Calculated properties

With r²SCAN, we obtain for osmium-189 Mössbauer spectra of ZrTaOs (space group Imma, #74) a quadrupole coupling (Os) of 15.50 mm/s, a field gradient Vzz (Os) of 21.8 ×10²¹ V/m² and a field gradient's asymmetry (Os) of 0.90.